DFT results

compound & symmetry & system & expt. & method & remark & result \\
\hline
GaIn2P3 & Cm, monoclinic & Cm ordering & - & WC & - & orientationally averaged effective hole mass (harmonic average) 0.162 m0 \\
tetragonal OSn & - & [001] axis strained uniaxially by +2.4% & unstrained OSn (P4/nmm): smallest direct gap 2.27 eV & LDA (VWN) & doubtful: the gap is so narrow that the bands may be crossed or inverted & calculated direct band gap 1.988 eV \\
Se4SnV & P-3m1, trigonal & (0001) biaxial strain, ε = -2.4% & - & PBE+D3(BJ) & - & spin polarization ratio near the Fermi energy 60.44 %; highest spin magnetic moment among all atomic sites 1.187 μB; E_strain 9.641 meV/atom; mean in-plane stress (negative in compression) -2.943 GPa \\
MoNbSi6Ta & P2221, orthorhombic & P2221 ordered phase, 100% dissimilar pairs & - & DFT (PBE) & - & density of states within about 0.4 eV of the Fermi energy 0.318 states/eV per atom \\
GaInTe2 & P-6m2, hexagonal & - & - & optB88-vdW & - & volume 34 A^3/atom \\
P-AuBr & - & - & - & r2SCAN+rVV10 & - & calculated band gap E_g 1.8 eV \\
GeO8Si2Sn & Pm, monoclinic & external pressure of 5 GPa & - & MACE-MPA-0 (machine-learned potential) & - & volume 9 A^3/atom \\
Al3InN4 & Pm-3m, cubic & [110] axis strained uniaxially by -2% & - & PET-OMat-S (machine-learned potential) & - & lowest zone-centre optic mode frequency (negative when imaginary) 77.53 cm⁻¹ \\
BiO3Sc & Pm-3m, cubic & - & - & GW (G₀W₀@PBE) & - & calculated direct band gap 1.387 eV \\
Co2Fe2Ni3Pt & P4mm, tetragonal & [001] axis strained uniaxially by -2% & - & DFT (PBE) & - & mean lateral strain ε_lat 0.766 % \\
Ba2O6SnTi & P4/mmm, tetragonal & - & - & PBEsol+U & - & calculated direct band gap 2.151 eV \\
MoTe2 & - & two-dimensional structure, uniaxial strain of +4.8% parallel to the shortest primitive vector & - & MACE-MPA-0 (machine-learned potential) & without LO-TO splitting & top zone-centre optical mode 261 cm⁻¹ \\